{"compound": "one nitrogen atom introduced into the amorphous Ru50Ta50 structure", "system": "in one cell, at the most stable site, with nearby atoms Ta 2.09, Ta 2.12, Ta 2.13, Ta 2.15, Ru 2.16, Ru 2.40 Å away, without zero-point energy", "method": "PBEsol on rescaled r2SCAN geometries", "remark": "not checked against measurements; a learned potential made the glass", "solution energy at the most stable site (per atom, from N2 gas) [eV]": -2.01}
{"compound": "gas-phase reaction IrCl(CO)3 + CH3OH → Ir(CH3O)(CO)3 + HCl", "method": "collision-limit rate theory on PW6B95-D3(BJ)//ωB97X-D3(BJ)", "remark": "the same calculation in ωB97M-V missed its lab check on rates; no saddle was found, and the real rate may be far lower", "log10 of an upper bound on the rate constant in cm³ molecule⁻¹ s⁻¹ (100 °C, high-pressure limit)": -23.0, "log10 of an upper bound on the rate constant in cm³ molecule⁻¹ s⁻¹ (200 °C, high-pressure limit)": -20.3, "log10 of an upper bound on the rate constant in cm³ molecule⁻¹ s⁻¹ (300 °C, high-pressure limit)": -18.4, "log10 of an upper bound on the rate constant in cm³ molecule⁻¹ s⁻¹ (400 °C, high-pressure limit)": -17.2}
{"compound": "porous OSG low-k dielectric (SiCOH) with Si:CH3 = 3:2 (represented by Si27C18O45H54)", "system": "one N2 molecule, at one supercell's bottleneck, with a closest N–H contact of 2.87 Å and its centre 2.7 Å from the nearest atom of the empty host", "method": "transition-state theory on r2SCAN+rVV10", "remark": "not checked against measurements; the glass is a bond-switching model; may be far too high, as there is hardly a barrier; the top is approximate, as no saddle converged; uncertain by an order of magnitude or more; a real film may be far more permeable", "log10 of the permeability in mol/(m s Pa) (that cell's, dilute gas, 25 °C)": -11.1, "log10 of the permeability in mol/(m s Pa) (that cell's, dilute gas, 200 °C)": -11.8, "log10 of the permeability in mol/(m s Pa) (that cell's, dilute gas, 400 °C)": -12.1}
{"compound": "filled skutterudite LaOs4As12", "system": "structure optimized with r2SCAN", "method": "r2SCAN with spin–orbit coupling + Boltzmann transport with a constant mean free path", "remark": "the same calculation in r2SCAN missed its lab check", "ordinary weak-field Hall coefficient at 295 K (negative if electron-like) [×10⁻¹⁰ m³/C]": 15.0}
{"compound": "single gas-phase pair of neutral C and Hg atoms", "system": "lowest state found, impact parameter b = 0, vs. Ecm", "method": "scalar-relativistic ωB97M-V", "remark": "not checked against measurements", "distance of closest approach (at 1 eV) [Å]": 1.699, "distance of closest approach (at 3 eV) [Å]": 1.560, "distance of closest approach (at 10 eV) [Å]": 1.349, "distance of closest approach (at 30 eV) [Å]": 1.126, "distance of closest approach (at 100 eV) [Å]": 0.875, "distance of closest approach (at 300 eV) [Å]": 0.666}
{"compound": "gas-phase dissociation Zn(allyl)2 → Zn(allyl) + allyl", "method": "B2GP-PLYP-D3(BJ)//ωB97X-D3(BJ)", "remark": "not checked against measurements", "bond dissociation energy at 0 K [eV]": 2.33}
{"compound": "Ti substituting for Al at the Σ3 (112)[1-10] symmetric tilt grain boundary in NiAl with the CsCl structure", "system": "area per solute atom of 0.80 nm²", "method": "r²SCAN", "remark": "not checked against measurements", "segregation energy from a substitutional site in bulk NiAl (negative if bound) (most stable site) [eV]": -0.06}
{"compound": "Ti_Co defect at a site 4.0 Å under the (0001) surface of ferromagnetically ordered Co", "method": "BEEF-vdW on rescaled rev-vdW-DF2 geometries", "remark": "the same calculation in rev-vdW-DF2 missed its lab check on pure metals", "substitution energy (Ti taken from solid Ti, Co returned to ferromagnetic solid Co) [eV]": -0.51}